Calculations on the (11-20) ordered In0.2Al0.8P0.6Sb0.4 surface (R3m, rhombohedral) (6.2 Å thick film) with r²SCAN yield a calculated band gap of 0.51 eV. Calculations on NbCuTe2 (P21/m) with HISS yield a calculated band gap of 0.00 eV. Calculations on niobium(III) oxide (Nb2O3) (C2/c, monoclinic) with HSE yield a calculated band gap of 0.00 eV. Calculations on the (0 1 0) ordered In0.2Ga0.4Al0.4Sb surface (Cm, monoclinic) (8.8 Å thick film) with HISS yield a calculated band gap of 1.45 eV. With HSE, we obtain for the (1 1 0) intermetallic HgSnBi2 surface (Fm-3m, cubic) (8.1 Å thick film) a calculated band gap of 0.00 eV. With HISS, we obtain for the (1 0 1) intermetallic Fe3Pt2Ni surface (P4/mmm, tetragonal) (10.3 Å thick film) a calculated band gap of 0.00 eV. Calculations on MnSrTeO6 (P312, trigonal) with HSE yield a calculated band gap of 4.02 eV. With HSE12s, we obtain for Pb2BaC2O6F2 (R-3m, rhombohedral) a calculated band gap of 5.54 eV. Calculations on the (0 0 1) surface of cobalt chromium phosphide CoCrP2 (P2_1/m, monoclinic) (5.8 Å thick film) with HSE03 yield a calculated band gap of 0.00 eV. Calculations on the zirconium tin selenide Zr4SnSe10 (C2/m, monoclinic) with optB88-vdW yield a calculated band gap of 0.30 eV. Calculations on the copper nickel zinc germanide CuNiZn2Ge (P2/m, monoclinic) with r²SCAN-L yield a calculated band gap of 0.00 eV. Calculations on the (11-20) Al2In3N2P3 surface (R3m, rhombohedral) (7.6 Å thick film) with rMS-RPBEl yield a calculated band gap of 1.09 eV. With PBEsol+DMFT, we obtain for ReCrSc2CSi2 (P1, triclinic) a calculated band gap of 0.00 eV. With EV93, we obtain for tungsten dinitride (WN2) (P6_422, hexagonal) a calculated band gap of 1.08 eV. With HSE, we obtain for Li3PTe2Se2 (Pc) a calculated band gap of 1.96 eV. With HSE, we obtain for the strontium platinum fluoride SrPtF6 (R-3m, rhombohedral) a calculated band gap of 4.81 eV.